| crystal | space group | case | functional | remark | formation energy [eV/atom] |
|---|---|---|---|---|---|
| Ba4Zr2HfPbO12 | I4/mmm | - | SevenNet-0+D3(BJ) (machine-learned potential) | - | -3.01 |
| epsilon-InSe | P-6m2 | sheet, 1 layer | rSCAN | doubtful: it includes the strain energy of another functional's geometry | -0.66 |
| In₂GaAsSb₂ | Imm2, no. 44 | - | DFT-r2SCAN | - | -0.02 |
| Ta₃NbSe₁₆I₂ | F222, no. 22 | - | MACE-MPA-0 (machine-learned potential) | - | -0.58 |